Task: estimate the r2SCAN meta-GGA result for TaMoTe4 [#6].
Answer: density of states within about 0.2 eV of the Fermi level 0.524 states/eV per atom

Task: estimate the DFT (PBEsol) result for PtAu [P-6m2] (+0.75% biaxial strain in the (0001) plane) (remark: doubtful).
Answer: density of states within about 0.2 eV of the Fermi level 0.536 states/eV per atom

Task: estimate the DFT (PBEsol) result for Ti3Co3Ge2Si [#189] (biaxially strained by -4.5% in the (0001) plane).
Answer: density of states within about 0.2 eV of the Fermi level 0.584 states/eV per atom, largest spin moment on one atom 0.000 μB and mean in-plane stress, positive in tension -15.93 GPa

Task: estimate the DFT (PBEsol) result for Mn2CoNi [#225] (at 6 GPa) (remark: doubtful).
Answer: density of states within about 0.2 eV of the Fermi level 0.753 states/eV per atom and spin polarisation near the Fermi level 33.98 %

Task: estimate the SCAN result for AgCu2Al [#160] (at 6 GPa).
Answer: density of states within about 0.2 eV of the Fermi level 0.254 states/eV per atom

Q: What does WC+SOC give for TiWCoAl5 [#123]?
A: The density of states within about 0.2 eV of the Fermi level is 0.719 states/eV per atom.

Q: What does r2SCAN+rVV10 give for ZrPdGe2Si2 [#5]?
A: The density of states within about 0.2 eV of the Fermi level is 0.479 states/eV per atom.

Q: What does TPSS give for HfMoN2 [P-6m2]?
A: The density of states within about 0.2 eV of the Fermi level is 0.619 states/eV per atom.

Q: What does DFT (PBEsol) give for SnTa4C3Ge2 [#156]?
A: The density of states within about 0.2 eV of the Fermi level is 0.500 states/eV per atom.

Task: estimate the DFT (PBEsol) result for Ta2IrCo5 [#38] (biaxially strained by -1.2% in the (010) plane).
Answer: density of states within about 0.2 eV of the Fermi level 0.888 states/eV per atom, energy relative to the unstrained cell 5.988 meV/atom and mean in-plane stress, positive in tension -6.440 GPa

Q: What does PW91 give for CaCuO2 [P4/mmm] (+3.6% biaxial strain in the (001) plane, other dimensions held)?
A: The density of states within about 0.2 eV of the Fermi level is 0.214 states/eV per atom, the mean Fermi velocity is 5.832 10⁵ m/s, the energy relative to the unstrained cell is 37.53 meV/atom and the mean in-plane stress, positive in tension is 13.15 GPa.

Task: estimate the WC result for TiVO4 [Cmmm] (+1.5% biaxial strain in the (100) plane).
Answer: density of states within about 0.2 eV of the Fermi level 0.520 states/eV per atom, spin polarisation near the Fermi level 99.64 % and largest spin moment on one atom 0.851 μB

Task: estimate the TPSS result for TaZrN2 [#123].
Answer: density of states within about 0.2 eV of the Fermi level 0.398 states/eV per atom

Q: What does DFT (PBEsol) give for Ag2PdSn [Pm]?
A: The density of states within about 0.2 eV of the Fermi level is 0.359 states/eV per atom.

Task: estimate the DFT (PBEsol) result for In2Al2N3P [#25] (biaxially strained by +0.75% in the (001) plane).
Answer: density of states within about 0.2 eV of the Fermi level 0.079 states/eV per atom, energy relative to the unstrained cell 0.656 meV/atom and mean in-plane stress, positive in tension 1.041 GPa

Q: What does vdW-DF-cx give for GaAlNSb [#156]?
A: The density of states within about 0.2 eV of the Fermi level is 0.264 states/eV per atom.

Task: estimate the DFT (PBE) result for ScZnTlC2 [#115] (at 15 GPa) (remark: doubtful).
Answer: density of states within about 0.2 eV of the Fermi level 0.094 states/eV per atom

Q: What does DFT (PBE) give for CoNiCu [#156]?
A: The density of states within about 0.2 eV of the Fermi level is 1.121 states/eV per atom, the mean Fermi velocity is 2.907 10⁵ m/s, the spin polarisation near the Fermi level is -68.96 % and the largest spin moment on one atom is 1.651 μB.

Q: What does DFT (PBE) give for a 2D sheet of CuGeO2 (remark: doubtful)?
A: The density of states within about 0.2 eV of the Fermi level is 0.234 states/eV per atom.

Q: What does DFT (PBEsol) give for AgAu4Pd [#187] (at 6 GPa) (remark: doubtful)?
A: The density of states within about 0.2 eV of the Fermi level is 0.332 states/eV per atom.

Task: estimate the DFT-LDA result for hcp Tb [#194].
Answer: density of states within about 0.2 eV of the Fermi level 8.217 states/eV per atom, spin polarisation near the Fermi level -80.86 % and largest spin moment on one atom 5.836 μB
When it is measured, the ordered moment is 9.5 μB (hcp, for Tb, neutron diffraction).

Q: What does BLYP give for cubic perovskite SrNbO3 (biaxially strained by -2.25% in the (110) plane)?
A: The density of states within about 0.2 eV of the Fermi level is 0.256 states/eV per atom, the energy relative to the unstrained cell is 13.12 meV/atom and the mean in-plane stress, positive in tension is -6.757 GPa.

Task: estimate the DFT (PBEsol) result for TiNbCl6 [#225].
Answer: density of states within about 0.2 eV of the Fermi level 0.607 states/eV per atom

Task: estimate the DFT (PBE) result for HfVN2 [#187].
Answer: density of states within about 0.2 eV of the Fermi level 0.463 states/eV per atom, mean Fermi velocity 3.158 10⁵ m/s, shear modulus (Hill average) 139.3 GPa, Young's modulus (Hill average) 356.5 GPa, elastic constant C11 468.3 GPa and elastic constant C12 166.1 GPa